First-principles data

Mn2Ir3Cu3 in P-4m2 (at 15 GPa) was studied in DFT-PBEsol, where its volume per atom equals 12.0 A^3/atom. Within DFT-PBE, PdAuCu2Sn2 in Cmmm is found to have an E_form of -0.18 eV atom⁻¹.